DFT results

formula, space group, method, theoretical least direct gap [eV]
ScIrH3, P-3m1, r²SCAN, 1.62